Within DFT-PBEsol, monoclinic Sr6S5Se [C2/m] is found to have a crystal density of 3.905 g cm⁻³, an average nearest-neighbor distance of 2.976 Å, a cell parameter a of 7.359 Å, a unit-cell parameter c of 7.358 Å, a cell angle beta (conventional cell) of 109.5 ° and an average of the 6 shortest interatomic distances from the Sr site of 3.004 Å.

LiAlSe2 [R-3m] was studied in BEEF-vdW, where its formation energy from the elements equals -1.01 eV atom⁻¹.

CsRbGeF4Br2 [I-4m2] was studied in HSE12s, where its me* equals 0.55 mₑ.

Within PET-OMAD-S (machine-learned potential), tetragonal AlLaPAs [P-4m2] (remark: without LO-TO splitting) is found to have a highest phonon wavenumber at q = 0 (without LO–TO splitting) of 375 1/cm.

Within TASK, hexagonal ScBC [P63/mmc] is found to have a computed electronic band gap of 0.00 eV.

rhombohedral WNb2B6 [R-3m] was studied in TPSS, where its electronic density of states near the Fermi level (within about 0.4 eV) equals 0.387 states/eV per atom.

rhombohedral LaCaAsSe [R3m] was studied in PET-OMAD-S (machine-learned potential) (remark: without LO-TO splitting), where its highest phonon wavenumber at q = 0 (without LO–TO splitting) equals 201 1/cm.

Within rev-vdW-DF2, triclinic Ga2MgTeSe3 [P1] is found to have a computed electronic band gap of 1.61 eV.

Within r²SCAN+D3(BJ)-ATM, orthorhombic InCu2 [Cmcm] ((001) biaxial strain, ε = +1.5%) is found to have an electronic density of states near the Fermi level (within about 0.2 eV) of 0.266 states/eV per atom, a strain energy per atom of 2.012 meV/atom and an average of the two in-plane principal stresses (tension taken as positive) of 1.546 GPa.

trigonal AlB2P3 [P3m1] (uniaxial [0001] strain of +0.75%) was studied in DFT-PBEsol, where its strain energy per atom equals 0.692 meV/atom and its uniaxial stress σ (positive in tension) equals 1.976 GPa.

Ag2Al2Se3Te [C2] was studied in DFT-HSE06, where its computed smallest direct gap equals 2.174 eV.

Within DFT-HSE06, rhombohedral CrMo2VO6 [R3] is found to have an atomic volume of 9.6 Å³ per atom.